First-principles data

rhombohedral InGaSe2 (R3m); r²SCAN+D4; hole mass (harmonic mean over directions): 0.209 m_e
rock-salt NaF (Fm-3m); PW91; formation energy: -2.8 eV per atom; vs experiment: formation enthalpy = -573.65 kJ/mol, or -2.9727 eV/atom (298.15 K)
trigonal Sn2Si4C3Ge3 (P3m1); r2SCAN; lattice constant a: 3.658 Å; lattice constant c: 18.15 Å
hexagonal TiSnO4 (P63mc); HSE06; theoretical band gap: 5.7 eV